electron-impact cracking of TeI3 gas to TeI2⁺ + I + 2e⁻ / B2GP-PLYP-D3(BJ)//ωB97X-D3(BJ) (remark: not checked against measurements) / thermochemical threshold at 0 K: 8.77 eV
gas-phase dissociative ionization e⁻ + AlF3(py) → AlF2(py) + F⁺ + 2 e⁻, py: pyridine / B2GP-PLYP-D3(BJ)//ωB97X-D3(BJ) (remark: not checked against measurements) / thermochemical threshold at 0 K: 24.50 eV
the gas-phase ion-pair formation e⁻ + TaOF → TaO⁺ + F⁻ + e⁻ / ωB97M-V//ωB97X-D3(BJ) (remark: not checked against measurements; spin-contaminated) / thermochemical threshold at 0 K: 10.64 eV
fragmentation of an isolated SnF2(OH) molecule into SnF2⁻ and OH upon electron attachment / r2SCAN-D4//ωB97X-D3(BJ) (remark: not checked against measurements) / thermochemical threshold at 0 K: 0.56 eV
ZnCl⁺ + NH2 + 2e⁻ channel in electron ionization of gas-phase ZnCl(NH2) / CCSD(T)//ωB97X-D3(BJ) (remark: not checked against measurements) / thermochemical threshold at 0 K: 12.50 eV
gas-phase DEA reaction RhF2(NH2) + e⁻ → RhF(NH2) + F⁻ / PBE0-D3(BJ)//ωB97X-D3(BJ) (remark: not checked against measurements; a ground state's spin is unsure) / thermochemical threshold at 0 K: 0.20 eV
gas-phase dissociative ionization e⁻ + ZnMe2(PMe3) → ZnMe(PMe3)⁺ + CH3 + 2 e⁻ / ωB97M-V//ωB97X-D3(BJ) (remark: not checked against measurements) / thermochemical threshold at 0 K: 7.54 eV
the gas-phase dissociative electron attachment e⁻ + Nb(NtBu)Cl → NbCl + NtBu⁻ / ωB97M-V//ωB97X-D3(BJ) (remark: not checked against measurements) / thermochemical threshold at 0 K: 5.03 eV